Computed values

| Formula | Space group | Functional | Result |
|---|---|---|---|
| C11H8FeN4O7 | No. 2 | r²SCAN+rVV10 | bulk modulus divided by modulus of rigidity 3.08; longitudinal sound velocity 4.31 km s⁻¹; vt 2.05 km s⁻¹; Debye-averaged speed of sound 2.31 km s⁻¹; Debye characteristic temperature 307 K; κL,min 0.93 W/(m·K) |
| C15 LaMg2 | No. 227 | r2SCAN meta-GGA | reflectance at 450 nm 56 %; reflectance at 550 nm 69 %; reflectance at 633 nm 70 %; reflectance at 650 nm 69 % |
| Nb4ZnB | No. 124 | r2SCAN meta-GGA | Vzz(Nb) 6.48 ×10²¹ V/m²; EFG asymmetry parameter η at the Nb site 0.25; magnitude of the Nb quadrupole coupling constant 50.1 MHz; maximum niobium nuclear quadrupole resonance (NQR) frequency 8.31 MHz; Vzz(Zn) 1.11 ×10²¹ V/m²; EFG asymmetry parameter η at the Zn site 0.00 |
| SrLaCu2Si2 | P-3m1 | r2SCAN meta-GGA | ΔHf -0.54 eV/atom |
| LaIrGe | No. 109 | r2SCAN meta-GGA | ε2 at 3 eV excluding the intraband (Drude) term 13; ε2 at 5 eV excluding the intraband (Drude) term 8.8 |
| Y3IrO6 | No. 148 | r2SCAN meta-GGA | bulk modulus divided by modulus of rigidity 2.81; longitudinal sound velocity 4.74 km s⁻¹; vt 2.33 km s⁻¹; Debye-averaged speed of sound 2.61 km s⁻¹; Debye characteristic temperature 327 K; κL,min 0.92 W/(m·K) |
| Pd4Pt3 | C2/m | r2SCAN meta-GGA | Fermi-level density of states g(EF) in the presence of SOC 1.25 per eV per atom |
| Ba3Si4As6 | No. 11 | r2SCAN meta-GGA | r²SCAN energy gap without spin-orbit interaction 0.61 eV |
| Nb3Pd2 | No. 139 | r2SCAN meta-GGA | ΔHf -0.26 eV/atom |
| HfPdAgAl | No. 216 | r2SCAN meta-GGA | L* 71; a* 10; b* coordinate in CIELAB colour space 4; chroma in the CIE L*a*b* colour space 11 |
| Sr3Au4Si2 | No. 12 | r2SCAN meta-GGA | Au 5d orbital occupancy per atom 9.7; centre of gravity of the occupied Au 5d states with respect to the Fermi energy -4.81 eV; Si 3p orbital occupancy per atom 3.6; centre of gravity of the occupied Si 3p states with respect to the Fermi energy -2.41 eV |
| FrCe2CuSe4 | Cmcm | r²SCAN+rVV10 | avg. Bader vol. (Fr) 39.0 Å^3; avg. Bader vol. (Ce) 21.7 Å^3; avg. Bader vol. (Cu) 15.3 Å^3; avg. Bader vol. (Se) 35.0 Å^3 |
| Ruddlesden-Popper Sr2ZrO4 | I4/mmm | r2SCAN meta-GGA | r²SCAN energy gap without spin-orbit interaction 3.77 eV |
| NaLi2PdF8 | No. 10 | r²SCAN shifted to the HSE06 gap | refractive index at 589 nm at 35° to the c axis 1.57; refractive index along the b axis at 589 nm 1.62; refractive index n at 36° from [100] (λ = 589 nm) 1.74 |
| BaY4Si3O13 | No. 173 | r2SCAN meta-GGA | density ρ 4.85 g/cc |
| PrTmS3 | No. 11 | r²SCAN shifted to the HSE06 gap | refractive index at 589 nm at 24° to the c axis 2.76; refractive index along the b axis at 589 nm 2.77; refractive index n at 13° from [100] (λ = 589 nm) 2.79 |